{"compound": "SrTaNO₂", "space_group": "Pmc2₁", "system": "(010) face, 17.2 Å film", "method": "PBEsol", "VBM depth below vacuum [eV]": 5.56}
{"compound": "monoclinic ZrO2", "space_group": "P21/c", "system": "(010) surface, 5.2 Å film", "method": "LDA", "remark": "doubtful: the cell's symmetry or starting geometry may have kept it from a lower structure", "VBM depth below vacuum [eV]": 4.02}